Calculated properties

We ran HSE06 (partly with r2SCAN force constants) + T-matrix on Nb incorporated on the Si sublattice in 3C-SiC (q = +1) (remark: not checked against measurements; the defect's scattering is probably a little low; a weak resonance can come from the cell's size; from a small supercell, whose images affect the defect strongly) and found that its resonant frequency of phonon–defect scattering is 5.1 THz.